Compound & System & Method & Remark & BE(Al 2p3/2) relative to E_vac of the surface prior to adsorption (single-line experimental calibration) [eV] \\
\hline
clean α-Al2O3(0001) & surface Al atom (bonded to 3 O, and to I of the adsorbate; 0.6 Å above the adsorbate-free surface's top heavy atom; one of 2 alike) beside reacted SiH2I2 (split into SiH (on O), H (on Al) and 2 × I (on Al)), areal coverage of 0.73 per square nanometer & r2SCAN ΔSCF on r2SCAN+rVV10 geometries & its lab check passed, but had no case like this; its calibration, in a metal, may not carry over; other products may be lower & 78.22 \\